Calculated properties

Task: estimate the r2SCAN+rVV10 result for triclinic VTaSbTe6 in P1, #1 (remark: the magnetic order is undecided).
Answer: net magnetization 0.11 μB/atom

Q: What does r2SCAN give for Y2Zn2TaN5 in P1?
A: The net magnetization is 0.00 μB/atom.

Task: estimate the r2SCAN+rVV10 result for trigonal HfGaSbO6 in P321, #150.
Answer: net magnetization 0.00 μB/atom

Q: What does HSE06 give for monoclinic ordered Ga0.25Al0.75N in Pm, #6?
A: The net magnetization is 0.00 μB/atom.

Q: What does r2SCAN give for tetragonal Ga4MnCo3Ca8As4O12 in P-42m, #111 (remark: the magnetic order is undecided)?
A: The net magnetization is 0.06 μB/atom.

Task: estimate the r2SCAN result for hexagonal Sn3CoSc5 in P63/mcm, #193.
Answer: net magnetization 0.08 μB/atom

Q: What does r2SCAN+U give for hexagonal Fe7Co3SbO16 in P63mc, #186?
A: The net magnetization is 0.96 μB/atom.

Task: estimate the r2SCAN result for L12 trititanium aluminide.
Answer: net magnetization 0.00 μB/atom